First-principles data

Within r2SCAN meta-GGA, ScRuIn2 [Cmcm, #63] is found to have a bare Drude plasma energy of 3.58 eV, a minimum principal-axis bare plasma energy ħω_p,min of 3.27 eV, a lowest volume plasmon energy Ep of 13.67 eV, a percentage of solar radiation absorbed by an opaque slab of 47 %, a luminous transmittance T_lum for a 10 nm thin film of 20 % and a hyperbolic spectral bandwidth Δ(ħω) of 0.00 eV.
La6CuZn5 [Immm, #71] was studied in r2SCAN meta-GGA, where its bare Drude plasma energy equals 3.67 eV, its minimum principal-axis bare plasma energy ħω_p,min equals 3.46 eV, its lowest volume plasmon energy Ep equals 11.71 eV, its −Re(ε)/Im(ε) at a wavelength of 633 nm equals 0.16, its percentage of solar radiation absorbed by an opaque slab equals 37 % and its luminous transmittance T_lum for a 10 nm thin film equals 22 %.
Within r2SCAN meta-GGA, Sr2Mg4Au3In [P-4m2, #115] is found to have a bare Drude plasma energy of 4.91 eV, a minimum principal-axis bare plasma energy ħω_p,min of 3.19 eV, a lowest volume plasmon energy Ep of 8.99 eV, a −Re(ε)/Im(ε) at a wavelength of 633 nm of 1.5, a percentage of solar radiation absorbed by an opaque slab of 25 % and a luminous transmittance T_lum for a 10 nm thin film of 38 %.
Within r2SCAN meta-GGA, Sr3In9Ge2 [Immm, #71] is found to have a bare Drude plasma energy of 3.88 eV, a minimum principal-axis bare plasma energy ħω_p,min of 3.25 eV, a lowest volume plasmon energy Ep of 11.31 eV, a −Re(ε)/Im(ε) at a wavelength of 633 nm of 0.31, a percentage of solar radiation absorbed by an opaque slab of 32 % and a luminous transmittance T_lum for a 10 nm thin film of 18 %.